Calculated properties

According to ωB97M-V/C-PCM//B3LYP-D4, aqueous-phase Si–H scission by OH⁻ in the SiH(SiH3)2-H cluster model of Si (no further explicit waters, etchant at 1 mol/L, associative path) (remark: this method missed its lab check; with so few waters the separated reactants lie too high, so the etchant seems too reactive) has a Gibbs energy of the reactant complex relative to the separated reactants (25 °C) of 22.1 kJ/mol, a Gibbs energy of the first transition state relative to the separated reactants (Si-O forms, 25 °C) of 21.6 kJ/mol, a Gibbs energy of the intermediate relative to the separated reactants (adduct, 25 °C) of -51.2 kJ/mol, a Gibbs energy of the second transition state relative to the separated reactants (Si-H breaks and H transfer, 25 °C) of -12.6 kJ/mol and a Gibbs energy of the product complex relative to the separated reactants (25 °C) of -96.7 kJ/mol.
According to PBE0-D3(BJ)/SMD//B3LYP-D4, the aqueous cleavage of the Ge-O bond of Ge(OH)F2-OGe(OH)3 (a cluster model of GeO2) by water (3 further explicit waters, in pure water, associative path) (remark: this method missed its lab check) has a Gibbs energy of the reactant complex relative to the separated reactants (25 °C) of -0.5 kJ/mol, a Gibbs energy of the first transition state relative to the separated reactants (Ge-O forms, 25 °C) of 9.0 kJ/mol, a Gibbs energy of the first intermediate relative to the separated reactants (adduct, 25 °C) of -7.2 kJ/mol, a Gibbs energy of the second transition state relative to the separated reactants (Ge-O forms, 25 °C) of 4.5 kJ/mol, a Gibbs energy of the second intermediate relative to the separated reactants (adduct, 25 °C) of -6.6 kJ/mol and a Gibbs energy of the third intermediate relative to the separated reactants (adduct, 25 °C) of 11.0 kJ/mol.
At the ωB97M-V/C-PCM//B3LYP-D4 level, aqueous acid attack by H3O⁺ on cluster-modeled SiO2 (Si(OH)3-OSi(OH)3) with hydrolytic Si-O bond rupture (with 4 extra explicit water molecules and 1 M etchant, via an associative route) (remark: this method missed its lab check; probably too high, as the hydronium must stay beside the bond) shows a Gibbs energy of the reactant complex relative to the separated reactants (25 °C) of 12.7 kJ/mol, a Gibbs energy of the first transition state relative to the separated reactants (Si-O forms, 25 °C) of 63.5 kJ/mol, a Gibbs energy of the first intermediate relative to the separated reactants (adduct, 25 °C) of 61.6 kJ/mol, a Gibbs energy of the second intermediate relative to the separated reactants (adduct, 25 °C) of 70.2 kJ/mol, a Gibbs energy of the third intermediate relative to the separated reactants (adduct, 25 °C) of 81.6 kJ/mol and a Gibbs energy of the fourth transition state relative to the separated reactants (Si-O breaks, 25 °C) of 81.2 kJ/mol.
According to ωB97M-V/C-PCM//B3LYP-D4, In-As bond breaking by HF(aq) in InAs modeled as an InCl2(H2O)-AsH2 cluster (microsolvated by 3 extra waters, 1 mol/L etchant, metal binds the entering ligand first) (remark: this method missed its lab check; includes the metal's uptake of water; the metal may hold too few waters) has a Gibbs energy of the reactant complex relative to the separated reactants (25 °C) of 16.8 kJ/mol, a Gibbs energy of the first transition state relative to the separated reactants (In-F forms and H transfer, 25 °C) of 28.5 kJ/mol, a Gibbs energy of the first intermediate relative to the separated reactants (with the bond whole and a new group other than water on the metal, 25 °C) of 17.4 kJ/mol, a Gibbs energy of the second transition state relative to the separated reactants (H transfer, 25 °C) of 85.7 kJ/mol, a Gibbs energy of the second intermediate relative to the separated reactants (with the bond whole and a new group other than water on the metal, 25 °C) of 15.7 kJ/mol and a Gibbs energy of the product complex relative to the separated reactants (25 °C) of 18.4 kJ/mol.
At the ωB97M-V/SMD//B3LYP-D4 level, Ge-H bond oxidation by aqueous HO2⁻ (SiGe cluster model Ge(SiH3)2F-H) (3 additional explicit water molecules, 1 M etchant, stepwise oxidation) (remark: this method missed its lab check) shows a Gibbs energy of the reactant complex relative to the separated reactants (25 °C) of 9.2 kJ/mol, a Gibbs energy of the intermediate relative to the separated reactants (adduct, 25 °C) of -19.3 kJ/mol and a Gibbs energy of the product complex relative to the separated reactants (25 °C) of -387.5 kJ/mol.
At the ωB97M-V/C-PCM//B3LYP-D4 level, Mo-O bond breaking by HBr(aq) in MoO3 modeled as a MoO2(OH)-OMoO2OH cluster (pathway with the new ligand coordinating to the metal first, 3 additional explicit waters, preformed etchant complex at 1 mol/L) (remark: this method missed its lab check; includes the metal's uptake of water; the metal may hold too few waters; forms with a further bridge, which can be much lower, were left out) shows a Gibbs energy of the reactant complex relative to the separated reactants (25 °C) of 11.9 kJ/mol, a Gibbs energy of the first transition state relative to the separated reactants (Mo-Br forms, 25 °C) of 23.4 kJ/mol, a Gibbs energy of the intermediate relative to the separated reactants (with the bond whole and a new group other than water on the metal, 25 °C) of 13.6 kJ/mol and a Gibbs energy of the product complex relative to the separated reactants (25 °C) of 26.3 kJ/mol.
According to r²SCAN-D4/SMD//B3LYP-D4, the aqueous cleavage of the Si-F bond of Si(OSiH3)2(OH)-F (a cluster model of fluorinated SiO2) by water (pure water, 3 explicit water molecules added, via the associative pathway) (remark: this method missed its lab check) has a Gibbs energy of the reactant complex relative to the separated reactants (25 °C) of 9.7 kJ/mol, a Gibbs energy of the first transition state relative to the separated reactants (Si-O forms, 25 °C) of 37.6 kJ/mol, a Gibbs energy of the first intermediate relative to the separated reactants (adduct, 25 °C) of 27.0 kJ/mol, a Gibbs energy of the second transition state relative to the separated reactants (3 H transfers, 25 °C) of 42.7 kJ/mol, a Gibbs energy of the second intermediate relative to the separated reactants (adduct, 25 °C) of 41.3 kJ/mol and a Gibbs energy of the third transition state relative to the separated reactants (Si-F breaks and 2 H transfers, 25 °C) of 54.8 kJ/mol.
According to ωB97M-V/C-PCM//B3LYP-D4, the oxidative attack of H2O2 on the Si–Si bond of SiH2(OH)–Si(SiH3)3 (a cluster representing silicon) in water (3 additional explicit water molecules, 1 M etchant, stepwise oxidation) (remark: this method missed its lab check) has a Gibbs energy of the reactant complex relative to the separated reactants (25 °C) of 25.1 kJ/mol, a Gibbs energy of the first transition state relative to the separated reactants (Si-O forms and H transfer, 25 °C) of 77.2 kJ/mol, a Gibbs energy of the second intermediate relative to the separated reactants (adduct, 25 °C) of 37.4 kJ/mol, a Gibbs energy of the third transition state relative to the separated reactants (Si-O forms, Si-Si breaks, O-O breaks and H transfer, 25 °C) of 86.2 kJ/mol and a Gibbs energy of the product complex relative to the separated reactants (25 °C) of -481.2 kJ/mol.